compound & space group & case & functional & remark & result \\
\hline
clean MgO(100) slab & - & Cl atom (bonded to Si, and to Mg of the surface; one of 4 alike) of intact adsorbed SiCl4, coverage 0.71 per nm² & r2SCAN+rVV10 & a bond of the surface opens & interatomic distance between bonded Cl and Si atoms 2.18 Å; Cl–Mg(surf) bond length 2.63 Å; perpendicular height above the outermost heavy atom of the adsorbate-free substrate 2.7 Å \\
otherwise uncovered (10$\bar{1}$0) surface of GaN & - & reaction CH3* + H* → CH4(g) (recombinative desorption) at two bonded surface atoms (Sc-CH3 and N-H), 1.32 nm² cell & rev-vdW-DF2//r2SCAN+rVV10 & not checked against measurements & energy change of reaction, final state = separated products 0.42 eV \\
the second intermediate in the aqueous cleavage of the Sn-O bond of Sn(OH)3-OSn(OH)3 (a cluster model of SnO2) by HF & - & no further explicit waters, etchant at 1 mol/L, a path on which the metal first binds the new group; at this point: with the bond whole and a new group other than water on the metal & ωB97M-V/SMD//B3LYP-D4 & - & Sn-O Wiberg bond order (bond to the leaving group) 0.33; q$_{IAO}$(central Sn) 2.04 e; leaving O atom charge (IAO) -0.85 e; WBI of the newly formed Sn–F bond 0.48 \\
amorphous 4:2:3 indium-gallium-zinc oxide & - & O atom (neighbours Zn at 1.91 Å (which has 4 O), Zn at 1.97 Å (4 O), In at 2.15 Å (5 O), In at 2.36 Å (6 O); 2.5 Å from the defect) at an O vacancy holding one H (charge 0; as H on metal; the missing O was bonded to 1 In, 1 Ga and 2 Zn; nearest metals In at 1.7 Å, In at 2.2 Å, In at 2.3 Å, Zn at 2.9 Å and Ga at 3.4 Å) & LAK on r2SCAN geometries & a learned potential made the glass; this form is never the stable one in HSE06 & s-channel spin population in the atom's projector augmented-wave sphere 0.003 electrons; p-orbital spin population in the atom's PAW sphere 0.042 electrons \\
4H-SiC (P63mc) with Sn on 1.56% of the Si sites (7.6×10²⁰ cm⁻³) & - & periodic array of neutral dopants, site beside 4 C (hexagonal), at the undoped r2SCAN lattice, site symmetry 3m & r2SCAN & not checked against measurements; another form is close in energy, and other methods may prefer it & stress-free strain along c 0.244 %; eigenstrain perpendicular to the c axis 0.248 %; ratio of linear lattice strain to dopant concentration, ε/N 3.26 Å3; calculated band gap change due to dopant-induced lattice strain alone 0.001 eV \\
amorphous Ga-Zn oxide (Ga:Zn = 1:5) & - & Zn atom (bonded to 4 O; 3.52 Å from the defect) at interstitial H (charge -1; as H on metal; nearest metals Zn at 1.7 Å, Zn at 2.0 Å, Zn at 2.2 Å, Zn at 3.0 Å and Ga at 3.2 Å) & r2SCAN & such values missed their lab check; a learned potential made the glass; usually not the lowest form at this charge & ⁶⁷Zn quadrupolar coupling constant C_Q -11.5 MHz; EFG tensor asymmetry 0.84 \\
amorphous 1:3:2 indium-gallium-zinc oxide & - & In atom (bonded to 5 O; 3.63 Å from the defect) at an O vacancy holding two H (charge +2; as one H on metal and a hydroxyl; the missing O was bonded to 2 Ga and 1 Zn; nearest metals Ga at 1.7 Å, Zn at 1.9 Å, Ga at 2.5 Å, Ga at 3.1 Å and In at 3.5 Å) & LAK on r2SCAN geometries & such values missed their lab check, which had only other elements; a learned potential made the glass & ¹¹⁵In quadrupole coupling C_Q (eQV_zz/h) 233 MHz \\
V_O in amorphous Ga-Zn-O (Ga:Zn = 1:1 at. ratio) & - & 162-atom sample no. 5, Fermi level at the conduction band minimum, against ½O2 & HISS & a learned potential made the glass; not checked against measurements; the highest saddle's energy is only estimated; a lower path may be missing & ΔE$_f$(min) + ΔE$_m$(long-range) for charge state +2 6.15 eV \\
the gas-phase dissociative ionization e⁻ + c-C4HF7 → C4HF6⁺ (SMILES F[C]1C(F)C(F)(F)C1(F)F) + F + 2 e⁻ & - & parent molecule: heptafluorocyclobutane & B2GP-PLYP-D3(BJ)//ωB97X-D3(BJ) & this method's mean absolute error is over its lab check's limit & thermochemical threshold at 0 K 14.38 eV \\
H atom transfer from adsorbed COH to the Si-terminated C54-TiSi$_2$(111) surface, leaving CO* & - & - & harmonic transition-state theory on rev-vdW-DF2 & this method missed its lab check on barriers & log10 k$_f$(200 °C) in s⁻¹ 8.4; log10 k$_f$(300 °C) in s⁻¹ 9.2; log10 k$_f$(400 °C) in s⁻¹ 9.7; log10 of the reverse rate constant in s⁻¹ at 300 °C, per site at unit coverages -1.5 \\
Ge(100)-(2×1), with one OH and one H on each dimer, and every OH on the same side of the row & - & band of the N-C stretch of CH3 bonded to N (mixed with the C-C stretch of CH3 bonded to C; skeletal bend at Hf bonded to three N and O; the lower in wavenumber of 2 such; one mode per cell) at the reacting site after the step O-H* + Hf(NEtMe)4 → O-Hf(NEtMe)3* + HNEtMe, 1.3 nm² cell & PBEsol & the product may have lower forms & mean internuclear distance r of the bonds taking part in the stretch 1.450 Å \\
alpha-Al2O3 & R-3c & interstitial Ru, net spin 1 μB at charge -1 and 0 μB at charge -2 & HSE06 & one charge is never the lowest (negative U) & (1-/2-) charge transition level above the VBM 6.44 eV; (1-/2-) charge transition level below the CBM 1.67 eV \\